Computed values

DFT-r2SCAN run on PdNi3TiZrHfAs4 in Pm, No. 6 finished: electron occupation of the 5d subshell per hafnium atom = 3.2, occupied Hf 5d band centre relative to EF = -3.30 eV, electron occupation of the 4d subshell per zirconium atom = 3.1, occupied Zr 4d band centre relative to EF = -3.09 eV, electron occupation of the 3d subshell per titanium atom = 3.0, occupied Ti 3d band centre relative to EF = -2.28 eV